Computed values

- InAl₃Te₄ (space group P6₃mc): r2SCAN+rVV10 B/G 1.62, vl 3.15 km/s, transverse wave speed cT 1.83 km/s, average sound velocity 2.04 km/s, θD 190 K, glass limit of κ_lat 0.37 W/mK